Computed values

Compound, Space group, Functional, Energy of mixing from Cd2Hg3ZnS6 and Cd2Mg3ZnS6 in the Cm structure [meV/atom]
Cd2Mg2HgZnS6, Cm, WC, -2.597